Computed values

Calculations on Ba₂Cd₂Au₄LiZn (C222, #21) with DFT (r2SCAN) (remark: doubtful) yield a density of states within about 0.2 eV of the Fermi level of 0.411 states/eV per atom. Calculations on Ti6Ru2CoNiCu2 (I4mm) with DFT-PBEsol yield an energy of formation of -0.4 eV per atom.